First-principles data

With HSE06, we obtain for Cu<sub>3</sub>AgGe<sub>2</sub>S<sub>6</sub> (P1, No. 1) (remark: doubtful: it includes the strain energy of another functional's geometry) an excess enthalpy over a mechanical mixture of Imm2 Cu<sub>2</sub>GeS<sub>3</sub> and Imm2 Ag<sub>2</sub>GeS<sub>3</sub> of 10.08 meV atom⁻¹.